DFT results

Formula	Symmetry	Functional	Result
orthorhombic FeMn3	Pmm2, No. 25	r²SCAN	Vzz at the Fe nucleus -1.67 ×10²¹ V/m²; ηQ(Fe) 0.80
Y(SeO4)Cl	C2/m	r²SCAN	Vzz at the Y nucleus 0.99 ×10²¹ V/m²; ηQ(Y) 0.02; Vzz at the Se nucleus -3.91 ×10²¹ V/m²; ηQ(Se) 0.97; Vzz at the Cl nucleus 4.60 ×10²¹ V/m²; ηQ(Cl) 0.61
trigonal Zn2CaN2	P-3m1, No. 164	r²SCAN	Vzz at the Ca nucleus -1.02 ×10²¹ V/m²; ηQ(Ca) 0.00; absolute value of eQV_zz/h at the calcium nucleus 1.00 MHz; highest pure quadrupole resonance frequency of calcium 0.215 MHz; Vzz at the Zn nucleus 4.64 ×10²¹ V/m²; ηQ(Zn) 0.00
ZrPd5Au2	Pbam	r²SCAN	Vzz at the Zr nucleus 3.95 ×10²¹ V/m²; ηQ(Zr) 0.43; absolute value of eQV_zz/h at the zirconium nucleus 16.8 MHz; highest pure quadrupole resonance frequency of zirconium 4.87 MHz
Ca3H5Br	Cmcm	r²SCAN	Vzz at the Br nucleus -3.32 ×10²¹ V/m²; ηQ(Br) 0.51; absolute value of eQV_zz/h at the bromine nucleus 24.8 MHz; highest pure quadrupole resonance frequency of bromine 12.9 MHz
Fe4Co5	I4/mmm	r²SCAN	Vzz at the Fe nucleus 0.60 ×10²¹ V/m²; ηQ(Fe) 0.32
BaSr2Zn6	P6/mmm	r²SCAN	Vzz at the Ba nucleus -7.81 ×10²¹ V/m²; ηQ(Ba) 0.00; absolute value of eQV_zz/h at the barium nucleus 44.5 MHz; highest pure quadrupole resonance frequency of barium 22.3 MHz; Vzz at the Sr nucleus -2.23 ×10²¹ V/m²; ηQ(Sr) 0.00
hexagonal Al3AuSr3Si2	P-62m, No. 189	r²SCAN	Vzz at the Sr nucleus 1.76 ×10²¹ V/m²; ηQ(Sr) 0.42; absolute value of eQV_zz/h at the strontium nucleus 13.0 MHz; highest pure quadrupole resonance frequency of strontium 2.13 MHz; Vzz at the Al nucleus -1.18 ×10²¹ V/m²; ηQ(Al) 0.26
C5H9Al3FN2O12P3	P-1	r2SCAN+rVV10	Vzz at the F nucleus -7.06 ×10²¹ V/m²; ηQ(F) 0.51
orthorhombic AlMnCa2Se5	Cmc21, No. 36	r²SCAN	Vzz at the Mn nucleus 0.98 ×10²¹ V/m²; ηQ(Mn) 0.01; absolute value of eQV_zz/h at the manganese nucleus 7.79 MHz; highest pure quadrupole resonance frequency of manganese 2.34 MHz; Vzz at the Al nucleus -1.36 ×10²¹ V/m²; ηQ(Al) 0.48
cubic Rb6OSI2	Fm-3m, No. 225	r2SCAN+rVV10	Vzz at the Rb nucleus -18.1 ×10²¹ V/m²; ηQ(Rb) 0.00; absolute value of eQV_zz/h at the rubidium nucleus 58.5 MHz; highest pure quadrupole resonance frequency of rubidium 29.2 MHz; Vzz at the O nucleus 0.00 ×10²¹ V/m²; Vzz at the S nucleus 0.00 ×10²¹ V/m²
orthorhombic Bi3BO6	Pnma, No. 62	r²SCAN	Vzz at the B nucleus 0.89 ×10²¹ V/m²; ηQ(B) 0.52; absolute value of eQV_zz/h at the boron nucleus 0.872 MHz; highest pure quadrupole resonance frequency of boron 0.455 MHz
tetragonal MgAg2SiS4	I-42m, No. 121	r²SCAN	Vzz at the Si nucleus 0.22 ×10²¹ V/m²; ηQ(Si) 0.00; Vzz at the S nucleus 10.9 ×10²¹ V/m²; ηQ(S) 0.18; absolute value of eQV_zz/h at the sulfur nucleus 18.3 MHz; highest pure quadrupole resonance frequency of sulfur 9.20 MHz
orthorhombic MoZrB3	Cmcm, No. 63	r²SCAN	Vzz at the Zr nucleus 2.57 ×10²¹ V/m²; ηQ(Zr) 0.42; absolute value of eQV_zz/h at the zirconium nucleus 10.9 MHz; highest pure quadrupole resonance frequency of zirconium 3.18 MHz; Vzz at the Mo nucleus -6.93 ×10²¹ V/m²; ηQ(Mo) 0.72
monoclinic BaAg2Cs2I6	C2/m, No. 12	r2SCAN+rVV10	Vzz at the Ba nucleus -4.91 ×10²¹ V/m²; ηQ(Ba) 0.64; absolute value of eQV_zz/h at the barium nucleus 28.0 MHz; highest pure quadrupole resonance frequency of barium 14.9 MHz
KLiNp2Br8	P-1	r2SCAN+U	Vzz at the K nucleus -1.39 ×10²¹ V/m²; ηQ(K) 0.76; absolute value of eQV_zz/h at the potassium nucleus 2.03 MHz; highest pure quadrupole resonance frequency of potassium 1.11 MHz; Vzz at the Li nucleus 0.113 ×10²¹ V/m²; ηQ(Li) 0.30
orthorhombic caesium perchlorate	-	r²SCAN	Vzz at the Cs nucleus -2.91 ×10²¹ V/m²; ηQ(Cs) 0.24; absolute value of eQV_zz/h at the cesium nucleus 0.241 MHz; highest pure quadrupole resonance frequency of cesium 0.051 MHz; Vzz at the Cl nucleus -0.29 ×10²¹ V/m²; ηQ(Cl) 0.76
triclinic BaSi7P10	P1, No. 1	r²SCAN	Vzz at the Ba nucleus -4.60 ×10²¹ V/m²; ηQ(Ba) 0.76; absolute value of eQV_zz/h at the barium nucleus 26.3 MHz; highest pure quadrupole resonance frequency of barium 14.3 MHz
apatite-type V3Ba5O12F	-	r²SCAN	Vzz at the V nucleus -2.04 ×10²¹ V/m²; ηQ(V) 0.14; absolute value of eQV_zz/h at the vanadium nucleus 2.56 MHz; highest pure quadrupole resonance frequency of vanadium 0.548 MHz; Vzz at the F nucleus -0.23 ×10²¹ V/m²; ηQ(F) 0.00
orthorhombic Dy2RbCl7	Pnma, No. 62	r2SCAN+rVV10	Vzz at the Rb nucleus 2.34 ×10²¹ V/m²; ηQ(Rb) 0.04; absolute value of eQV_zz/h at the rubidium nucleus 7.54 MHz; highest pure quadrupole resonance frequency of rubidium 3.77 MHz
HfZrSnN	P-6m2	r²SCAN	Vzz at the Hf nucleus 6.98 ×10²¹ V/m²; ηQ(Hf) 0.00; absolute value of eQV_zz/h at the hafnium nucleus 569 MHz; highest pure quadrupole resonance frequency of hafnium 122 MHz; Vzz at the Zr nucleus 2.23 ×10²¹ V/m²; ηQ(Zr) 0.00
triclinic FeLaGe2	P-1, No. 2	r²SCAN	Vzz at the La nucleus -1.81 ×10²¹ V/m²; ηQ(La) 0.71; absolute value of eQV_zz/h at the lanthanum nucleus 9.00 MHz; highest pure quadrupole resonance frequency of lanthanum 1.83 MHz; Vzz at the Fe nucleus 3.76 ×10²¹ V/m²; ηQ(Fe) 0.45
cubic Cr4MgCu3O12	Im-3, No. 204	r2SCAN+U	Vzz at the O nucleus -7.65 ×10²¹ V/m²; ηQ(O) 0.76; absolute value of eQV_zz/h at the oxygen nucleus 4.74 MHz; highest pure quadrupole resonance frequency of oxygen 1.30 MHz
orthorhombic Sn4NiSr	Cmcm, No. 63	r²SCAN	Vzz at the Sr nucleus -1.76 ×10²¹ V/m²; ηQ(Sr) 0.62; absolute value of eQV_zz/h at the strontium nucleus 13.0 MHz; highest pure quadrupole resonance frequency of strontium 2.10 MHz; Vzz at the Ni nucleus -0.80 ×10²¹ V/m²; ηQ(Ni) 0.33
tetragonal AlTiSc2N	P4/mmm, No. 123	r²SCAN	Vzz at the Sc nucleus -6.23 ×10²¹ V/m²; ηQ(Sc) 0.27; absolute value of eQV_zz/h at the scandium nucleus 33.1 MHz; highest pure quadrupole resonance frequency of scandium 7.05 MHz; Vzz at the Ti nucleus -10.3 ×10²¹ V/m²; ηQ(Ti) 0.00
hexagonal In3AuPd2Sc3	P-62m, No. 189	r²SCAN	Vzz at the Sc nucleus 1.28 ×10²¹ V/m²; ηQ(Sc) 0.52; absolute value of eQV_zz/h at the scandium nucleus 6.82 MHz; highest pure quadrupole resonance frequency of scandium 1.42 MHz; Vzz at the Pd nucleus 15.0 ×10²¹ V/m²; ηQ(Pd) 0.00
orthorhombic GaNiY	Pnma, No. 62	r²SCAN	Vzz at the Ga nucleus 5.62 ×10²¹ V/m²; ηQ(Ga) 0.09; absolute value of eQV_zz/h at the gallium nucleus 23.2 MHz; highest pure quadrupole resonance frequency of gallium 11.6 MHz
hexagonal SnAl5Ca5	P-6m2, No. 187	r²SCAN	Vzz at the Sn nucleus 5.26 ×10²¹ V/m²; ηQ(Sn) 0.00
monoclinic VK3Cl6	P21/c, No. 14	r2SCAN+U+rVV10	Vzz at the V nucleus 7.46 ×10²¹ V/m²; ηQ(V) 0.17; absolute value of eQV_zz/h at the vanadium nucleus 9.38 MHz; highest pure quadrupole resonance frequency of vanadium 2.00 MHz
orthorhombic TmCsSiS4	P212121, No. 19	r2SCAN+rVV10	Vzz at the Cs nucleus 7.13 ×10²¹ V/m²; ηQ(Cs) 0.30; absolute value of eQV_zz/h at the cesium nucleus 0.591 MHz; highest pure quadrupole resonance frequency of cesium 0.125 MHz; Vzz at the Si nucleus -1.10 ×10²¹ V/m²; ηQ(Si) 0.70
hexagonal Sn2Rh4YLa	P-6m2, No. 187	r²SCAN	Vzz at the Sn nucleus 14.5 ×10²¹ V/m²; ηQ(Sn) 0.00
trigonal BaZrAs2O8	P-3, No. 147	r²SCAN	Vzz at the Ba nucleus 0.71 ×10²¹ V/m²; ηQ(Ba) 0.00; absolute value of eQV_zz/h at the barium nucleus 4.06 MHz; highest pure quadrupole resonance frequency of barium 2.03 MHz; Vzz at the Zr nucleus -5.29 ×10²¹ V/m²; ηQ(Zr) 0.00